First-principles data

Compound  Method  DOS effective mass md* of the conduction band [m₀]  Effective density of states in the conduction band at 300 K [per cm³]  Splitting between the lowest and second-lowest conduction bands [eV]  Hole effective mass mh* [m₀]  Valence-band density-of-states effective mass [m₀]  Nv at 300 K [per cm³]
double perovskite lanthanum magnesium titanate  r2SCAN  2.9  1.2e+20  0.00  2.3  3.2  1.5e+20